Computed values

HSE06 predicts that the (001) Na₂HgF₄ surface (C2/m) (t_film = 5.1 Å) has an electron affinity of 3.26 eV.
vdW-DF predicts that a (100) film of K2MgGeSe4 (about 12 Å thick (on the ordered crystal's own axes)) has an electron affinity of 3.50 eV.
LDA gives the neutral S vacancy (VS) (site 1 of 2) in a sheet of Mo₃S₂Se₄ (27-atom supercell) (remark: doubtful) an electron affinity of 4.34 eV.
r2SCAN gives the (11-20) KCrOsO₆ surface (P312) (t_film = 5.1 Å) (remark: not the ground state) an electron affinity of 4.34 eV.
r2SCAN gives the (010) surface of LaCrOSe2 (C2/m) (7.7 Å film) an electron affinity of 3.54 eV.
PBEsol gives the (010) surface of BaPdO3 (C2/m) (11.3 Å film) an electron affinity of 3.93 eV.
r2SCAN+D4 gives the (100) KAuO₂ surface (Cmcm) (t_film = 6.5 Å) an electron affinity of 2.95 eV.
r2SCAN+D4 predicts that the (110) Cd₂OSe surface (I-42d) (t_film = 3.9 Å) has an electron affinity of 3.93 eV.